Calculated properties

compound & space group & case & theory & remark & result \\
\hline
YAlN2 & R-3m & zinc replacing yttrium, 1 in 7 & PBE0 & doubtful & net spin moment of the cell 0.000 μB; largest spin moment on one atom 0.000 μB \\
TiSiC2 & P3m1 & nitrogen replacing carbon (site 6 of 6), 1 in 18 & PBE & doubtful & net spin moment of the cell 0.000 μB; largest spin moment on one atom 0.000 μB \\
Ba2CaWS6 & I4/m & lanthanum replacing barium, 1 in 6 & PBEsol & doubtful & net spin moment of the cell 0.324 μB; largest spin moment on one atom 0.072 μB \\
Hf3S4Se2 & P-3m1 & arsenic replacing sulfur (site 1 of 2), 25% As & PBE+D3(BJ) & doubtful & net spin moment of the cell 0.103 μB; largest spin moment on one atom 0.026 μB \\
In3GaTe4 & P3m1 & Pb substituting for In (site 2 of 3), 1 in 12 & PBEsol+D3(BJ) & doubtful: the moment doesn't fit the electron count, so bands are partly filled on this k-mesh & net spin moment of the cell 0.577 μB; largest spin moment on one atom 0.053 μB \\
KNiPS4 & P42/mnm & barium replacing potassium, 1 in 4 & PBEsol & doubtful: the moment doesn't fit the electron count, so bands are partly filled on this k-mesh & net spin moment of the cell 0.778 μB; largest spin moment on one atom 0.177 μB \\
ordered Mg0.5Zn0.5O & C2/m & neutral vacancy on the zinc sublattice, 48-atom cell & PBE+rVV10L & doubtful: the moment doesn't fit the electron count, so bands are partly filled on this k-mesh & net spin moment of the cell 1.14 μB; largest spin moment on one atom 0.085 μB \\
ordered Ge1.5Si1.5N4 & Cc & gallium replacing germanium (site 1 of 3), 1 in 6 & PBEsol+D3(BJ) & doubtful & net spin moment of the cell 0.469 μB; largest spin moment on one atom 0.045 μB \\
In2GaAl3N6 & Cm & neutral N vacancy (next to 2 Al, 1 Ga and 1 In), 36-atom cell & PBEsol & doubtful & net spin moment of the cell 0.128 μB; largest spin moment on one atom 0.004 μB \\
indium monotelluride & P63/mmc & phosphorus replacing tellurium, 1 in 16 & HSEsol & doubtful & net spin moment of the cell 0.500 μB; largest spin moment on one atom 0.114 μB \\
beta-germanium nitride & P63/m & neutral germanium self-interstitial, 42-atom cell & r2SCAN & doubtful & net spin moment of the cell 0.111 μB; largest spin moment on one atom 0.037 μB \\
tetragonal perovskite potassium niobate & - & nitrogen replacing oxygen (6-fold site), 1 in 24 & PBE & - & net spin moment of the cell 1 μB; largest spin moment on one atom 0.449 μB \\
InScO3 & R32 & neutral Sc vacancy, 40-atom cell & PBE & - & net spin moment of the cell 2.999 μB; largest spin moment on one atom 0.397 μB \\
Sb4S3Te3 & - & I substituting for Te (site 1 of 3) in a sheet, 1 in 6 & RPBE & doubtful & net spin moment of the cell 0.308 μB; largest spin moment on one atom 0.041 μB \\
rutile hafnium oxide & - & nitrogen replacing oxygen, 6.25% N & PBE & - & net spin moment of the cell 1 μB; largest spin moment on one atom 0.497 μB \\
Bi2O2Se & I4/mmm & P substituting for Se, 1 in 5 & PBE & doubtful & net spin moment of the cell 1 μB \\
LuAl3O6 & R3 & neutral vacancy on the lutetium sublattice, 40-atom cell & PBEsol & - & net spin moment of the cell 3 μB; largest spin moment on one atom 0.382 μB \\
Mg8O7N & Fmmm & close pair & SCAN & - & net spin moment of the cell 2 μB; largest spin moment on one atom 0.591 μB \\
ordered Ga0.5Al1.5BN3 & Cm & neutral vacancy on the boron sublattice (site 2 of 2), 36-atom cell & LDA & - & net spin moment of the cell 1 μB; largest spin moment on one atom 0.432 μB \\
InGa2N3 & P63mc & neutral vacancy on the indium sublattice, 36-atom cell & PBE & - & net spin moment of the cell 3 μB; largest spin moment on one atom 0.491 μB \\
Cs3SbAsI9 & P3m1 & neutral Cs vacancy (site 2 of 3), 28-atom cell & PBE & - & net spin moment of the cell 0.978 μB; largest spin moment on one atom 0.061 μB \\
BAl5N6 & R3 & neutral vacancy on the aluminum sublattice (site 2 of 3), 48-atom cell & PBE & - & net spin moment of the cell 3.001 μB; largest spin moment on one atom 0.478 μB \\
ordered GaTe0.25Se0.75 & P3m1 & phosphorus replacing selenium (site 2 of 3), 1 in 12 & PBE+D3(BJ) & doubtful: the moment doesn't fit the electron count, so bands are partly filled on this k-mesh & net spin moment of the cell 0.612 μB; largest spin moment on one atom 0.044 μB \\
ordered Hf0.6Zr0.4S0.6Se1.4 & P3m1 & bromine replacing sulfur (site 3 of 3), 1 in 9 & r2SCAN+rVV10 & doubtful & net spin moment of the cell 0.453 μB; largest spin moment on one atom 0.061 μB \\
CaSnF6 & R-3 & antimony replacing tin, 1 in 4 & rSCAN & - & net spin moment of the cell 1 μB; largest spin moment on one atom 0.334 μB \\
ordered GaSe0.5S0.5 & - & neutral antisite gallium on the selenium sublattice in a sheet, 32-atom cell & LDA & doubtful & net spin moment of the cell 0.498 μB; largest spin moment on one atom 0.081 μB \\
2H-tungsten ditelluride & - & vanadium replacing tungsten, 1 in 8 & SCAN & - & net spin moment of the cell 0.960 μB; largest spin moment on one atom 1.019 μB \\
Ge2Si & C2/m & manganese replacing silicon (next to 4 Ge), 25% Mn & LDA & - & net spin moment of the cell 3.055 μB; largest spin moment on one atom 3.055 μB \\
tetragonal zinc fluoride & - & silver replacing zinc, under +1.6% of biaxial strain in the (001) plane, 12.5% Ag & PBE & - & net spin moment of the cell 1 μB; largest spin moment on one atom 0.534 μB \\
Ba2SnTiO6 & Fm-3m & In substituting for Sn, 1 in 4 & PBEsol & doubtful & net spin moment of the cell 0.000 μB; largest spin moment on one atom 0.000 μB \\
Zr2TiSe6 & - & neutral vacancy on the zirconium sublattice in a sheet, 36-atom cell & HSE06 & doubtful & net spin moment of the cell 0.000 μB \\
Li16Nb2N8O & R-3 & neutral N vacancy (site 1 of 2), 27-atom cell & PBE & doubtful & net spin moment of the cell 0.379 μB; largest spin moment on one atom 0.061 μB \\